* Mn₂ZrGe₄O₁₂ [No. 125]: DFT-HSE06 sizes of the largest moments within atomic spheres (Mn) 4.23 μB
* Ba₂TaVO₆ [No. 139]: DFT-HSE06 sizes of the largest moments within atomic spheres (V) 1.53 μB
* Ba₃CeCr₂O₉ [No. 5]: DFT-HSE06 sizes of the largest moments within atomic spheres (Cr) 1.69 μB
* KLi₂CeI₆ [No. 146]: DFT-HSE06 sizes of the largest moments within atomic spheres (Ce) 1.01 μB
* Cs₃CeAc₂O₆ [No. 12]: DFT-HSE06 sizes of the largest moments within atomic spheres (Ce) 0.94 μB
* CuNb₂Se₄S₂ [No. 12]: DFT-HSE06 sizes of the largest moments within atomic spheres (Cu) 0.32 μB, sizes of the largest moments within atomic spheres (Se) 0.11 μB
* Fr₃Fe₂Br₈ [No. 8]: DFT-HSE06 sizes of the largest moments within atomic spheres (Fe) 3.93 μB, sizes of the largest moments within atomic spheres (Br) 0.14 μB
* Sr5Cr3O12F [P63]: DFT-HSE06 sizes of the largest moments within atomic spheres (Cr) 0.77 μB
* Cu2Mn3Ti(PO4)6 [P1]: DFT-HSE06 sizes of the largest moments within atomic spheres (Mn) 3.29 μB, sizes of the largest moments within atomic spheres (Cu) 0.81 μB
* TlCuZrF7 [Cmcm]: DFT-HSE06 sizes of the largest moments within atomic spheres (Cu) 0.85 μB
* Rb₂NaMnI₆ [No. 166]: DFT-HSE06 sizes of the largest moments within atomic spheres (Mn) 4.41 μB
* Pb3MnCl8 [C222]: DFT-HSE06 sizes of the largest moments within atomic spheres (Mn) 4.51 μB
* AlVCl₆ [No. 15]: DFT-HSE06 sizes of the largest moments within atomic spheres (V) 1.74 μB
* Cs₃Hg₂MnCl₉ [No. 166]: DFT-HSE06 sizes of the largest moments within atomic spheres (Mn) 4.51 μB
* Ba₃PbFe₂O₉ [No. 164]: DFT-HSE06 sizes of the largest moments within atomic spheres (Fe) 3.61 μB
* Ba₃LaFe₂O₉ [No. 164]: DFT-HSE06 sizes of the largest moments within atomic spheres (Fe) 3.29 μB
* Sr₃TiMo₂O₉ [No. 5]: DFT-HSE06 sizes of the largest moments within atomic spheres (Mo) 0.94 μB
* Cu₂SnF₈ [No. 12]: DFT-HSE06 sizes of the largest moments within atomic spheres (Cu) 0.82 μB
* Ti₄O₇ [No. 12]: DFT-HSE06 sizes of the largest moments within atomic spheres (Ti) 0.71 μB
* Mn₂FeTaO₆ [No. 146]: DFT-HSE06 sizes of the largest moments within atomic spheres (Mn) 4.19 μB, sizes of the largest moments within atomic spheres (Fe) 3.99 μB, sizes of the largest moments within atomic spheres (O) 0.11 μB
* SrNiF₅ [No. 19]: DFT-HSE06 sizes of the largest moments within atomic spheres (Ni) 0.86 μB
* VBr₂ [No. 164]: DFT-HSE06 sizes of the largest moments within atomic spheres (V) 2.58 μB
* Mg₂CoF₆ [No. 146]: DFT-HSE06 sizes of the largest moments within atomic spheres (Co) 2.64 μB
* CmV(PO₄)₂ [No. 5]: DFT-HSE06 sizes of the largest moments within atomic spheres (Cm) 6.52 μB, sizes of the largest moments within atomic spheres (V) 1.51 μB